Ag3 Pd6 Te1 [P2_1/m, no. 11], Ne_{i}; r²SCAN; effective volume of one added neon atom 23.6 Å³; ΔM_tot of the cell on adding one Ne atom 0.00 μB